formula & system & functional & remark & result \\
\hline
shorted capacitor of tetragonal (P4mm) PbZr0.5Ti0.5O3 (001) between Ru(0001) electrodes & 11 cation planes thick, ending in PbO, ordered alloy, hcp Ru strained to fit the film, single domain, planes counted from the interface that the polarization points away from & r²SCAN+rVV10 & not checked against measurements; an interface reacted & out-of-plane polar cation-anion offset in cation plane 7 0.54 Å; out-of-plane polar cation-anion offset in cation plane 8 0.39 Å; out-of-plane polar cation-anion offset in cation plane 9 0.53 Å; out-of-plane polar cation-anion offset in cation plane 10 0.40 Å; out-of-plane polar cation-anion offset in cation plane 11 0.66 Å \\
zero-bias junction of w-Al₀.₆₇Sc₀.₃₃N(0001) with Ti-terminated TiN(111) on both sides & 8 cation planes thick, ordered alloy with zigzag chains of the rarer cation, rock-salt TiN strained to fit the film, abrupt single-domain model, polarized from bottom to top, with one added N atom in the layer of cation plane 7 from the bottom, one per 55 Å², neutral cell, planes counted from the interface that the polarization points away from & r²SCAN+rVV10 & not checked against measurements; the electrode is strained by up to 5.6%; the defect may be spread over several sites & out-of-plane polar cation-anion offset in cation plane 7 0.48 Å; out-of-plane polar cation-anion offset in cation plane 8 0.33 Å \\
metal-ferroelectric-metal stack of (001)-oriented P4mm PbZr₀.₅Ti₀.₅O₃ and Pd(001) electrodes at zero bias & 16 cation planes thick, ending in (Zr,Ti)O2 below and PbO above, ordered alloy, fcc Pd strained to fit the film, single domain, polarized away from the top interface, planes counted from the interface that the polarization points away from & r²SCAN+rVV10 & not checked against measurements; an interface reacted & out-of-plane polar cation-anion offset in cation plane 7 0.42 Å; out-of-plane polar cation-anion offset in cation plane 8 0.32 Å; out-of-plane polar cation-anion offset in cation plane 9 0.42 Å; out-of-plane polar cation-anion offset in cation plane 10 0.32 Å; out-of-plane polar cation-anion offset in cation plane 11 0.42 Å; out-of-plane polar cation-anion offset in cation plane 12 0.32 Å \\
a shorted capacitor of wurtzite Al0.86B0.14N (0001) between Ir(111) electrodes & 8 cation planes thick, ordered alloy with zigzag chains of the rarer cation, fcc Ir strained to fit the film, abrupt single-domain model, planes counted from the interface that the polarization points away from & r²SCAN+rVV10 & not checked against measurements & out-of-plane polar cation-anion offset in cation plane 7 0.55 Å; out-of-plane polar cation-anion offset in cation plane 8 0.58 Å \\
shorted capacitor of wurtzite Al0.67Sc0.33N (0001) on Pt(111) and under Ti(0001) & 8 cation planes thick, ordered alloy with zigzag chains of the rarer cation, fcc Pt and hcp Ti strained to fit the film, single domain, polarized away from the top interface, planes counted from the interface that the polarization points away from & r²SCAN+rVV10 & not checked against measurements; an electrode reconstructed; an interface reacted & out-of-plane polar cation-anion offset in cation plane 7 0.54 Å; out-of-plane polar cation-anion offset in cation plane 8 0.59 Å \\
wurtzite Al₀.₆₇Sc₀.₃₃N(0001) film sandwiched between two Mo(110) electrodes under short-circuit boundary conditions & 8 cation planes thick, ordered alloy with zigzag chains of the rarer cation, bcc Mo strained to fit the film, abrupt single-domain model, with Sc in place of all the outermost cations at its top interface, polarized toward the top interface, planes counted from the interface that the polarization points away from & r²SCAN+rVV10 & not checked against measurements & out-of-plane polar cation-anion offset in cation plane 7 0.53 Å; out-of-plane polar cation-anion offset in cation plane 8 0.75 Å \\